First-principles data

Within r2SCAN meta-GGA, tetragonal FeCuC5N6O (space group I4mm, #107) (remark: without LO-TO splitting) is found to have a top zone-centre optical mode of 2280 cm^-1.
orthorhombic Ti6Mn3Tl2In (space group Cmmm, #65) was studied in MACE-MPA-0 (machine-learned potential), where its ΔE_f equals -0.14 eV per atom.